Simulation summary

SCAN run on orthorhombic-I HfO2 in #61 (remark: doubtful: it includes the strain energy of another functional's geometry) finished: relative total energy (Pca21 phase taken as zero) = -11.29 meV per atom